Simulation summary

## gaseous MoCpBr2, name: dibromo(cyclopentadienyl)molybdenum
G0W0@ωB97X-D3(BJ)//ωB97X-D3(BJ) results
remark: not checked against measurements
ionisation energy of occupied level 19, counted from the highest, degenerate levels grouped: 15.2 eV
ionisation energy of occupied level 20, counted from the highest, degenerate levels grouped: 18.8 eV
ionisation energy of occupied level 21, counted from the highest, degenerate levels grouped: 19.3 eV
ionisation energy of occupied level 22, counted from the highest, degenerate levels grouped: 22.7 eV
ionisation energy of occupied level 23, counted from the highest, degenerate levels grouped: 23.9 eV
ionisation energy of occupied level 24, counted from the highest, degenerate levels grouped: 28.3 eV

## gaseous InMePh, name: methyl(phenyl)indium
G0W0@ωB97X-D3(BJ)//ωB97X-D3(BJ) results
remark: not checked against measurements
ionisation energy of occupied level 19, counted from the highest, degenerate levels grouped: 23.1 eV
ionisation energy of occupied level 20, counted from the highest, degenerate levels grouped: 23.4 eV
ionisation energy of occupied level 21, counted from the highest, degenerate levels grouped: 23.8 eV
ionisation energy of occupied level 22, counted from the highest, degenerate levels grouped: 23.9 eV
ionisation energy of occupied level 23, counted from the highest, degenerate levels grouped: 26.0 eV